According to r2SCAN+rVV10, CuPdTe3 (R-3m) (no spin) has a mean atomic volume of 25.1 Å^3/atom.

According to r2SCAN meta-GGA, ZnTi2Se4 (Fd-3m) has a formation energy from the elements of -1.18 eV/atom.

According to r2SCAN meta-GGA, TiMoSi2 (Cm) (spin-restricted) has a crystal density of 5.78 g/cm3, a crystal binding energy relative to isolated atoms of 5.33 eV/atom and an electronic density of states at the Fermi level N(E_F) of 0.58 per eV per atom.

At the r2SCAN meta-GGA level, TaSi (C2/m) shows a mean atomic volume of 15.4 Å^3/atom.

At the r2SCAN meta-GGA level, Ba2MoTcO6 (I4/mmm) shows a shear elastic modulus of 96 GPa and a modulus of elasticity of 245 GPa.

At the r2SCAN+rVV10 level, FeIn2Se3S (P6_3/mmc) shows a magnetic moment of 0.00 μB per atom.

According to r2SCAN meta-GGA, Sc2InN2 (Immm) has a magnetic moment of 0.00 μB per atom.

According to r2SCAN meta-GGA, Ni3GaSi2 (P6/mmm) has a mean atomic volume of 12.9 Å^3/atom.

According to r2SCAN meta-GGA, BaGa3SbO5 (P-1) has a calculated minimum direct band gap of 0.57 eV.

At the r2SCAN+U level, Ru3O8 (P2_1/c) shows a crystal density of 6.03 g/cm3, an energy relative to the most stable decomposition products of 163 meV per atom and an electronic density of states at the Fermi level N(E_F) of 0.20 per eV per atom.

At the r2SCAN meta-GGA level, Sr2B (I4/mmm) shows a crystal density of 2.68 g/cm3, a crystal binding energy relative to isolated atoms of 3.45 eV/atom and an electronic density of states at the Fermi level N(E_F) of 0.35 per eV per atom.

According to PET-MAD, harmonic, on a structure that the potential relaxed and DFT didn't, SnTeO4 (C2) has a frequency of the softest zone-centre optic mode with a machine-learning interatomic potential (negative when imaginary) of 18 cm-1, a maximum phonon frequency at Γ from a machine-learned interatomic potential (no NAC) of 794 cm-1, a lowest phonon frequency at cell-doubling wavevectors from a machine-learning potential (negative if imaginary) of 7 cm-1, an imaginary soft-mode frequency from an ML potential (most negative value, 0 if none) of 0 cm-1, an upper limit of the phonon spectrum predicted by an ML potential of 812 cm-1 and an average vibrational frequency calculated with a machine-learned force field of 349 cm-1.